First-principles data

Q: What does r2SCAN ΔSCF give for substitutional Nb on the Mo site adjacent to substitutional Cl on the S site in 2H-MoS2 (2H polytype, at the measured lattice, charge 0, atom: Nb with 5 S at 2.43 to 2.44 Å and 1 Cl at 2.50 Å, part of the defect) (remark: such values missed their lab check, which had only other elements)?
A: The Nb 3d XPS chemical shift vs. Nb on the Mo site (q = -1) is 0.65 eV, the initial-state term of ΔE_B(Nb 3d) (reference: Nb on the Mo site, defect charge -1) is 0.68 eV and the final-state relaxation contribution to the Nb 3d BE shift (reference: Nb on the Mo sublattice at charge -1) is -0.03 eV.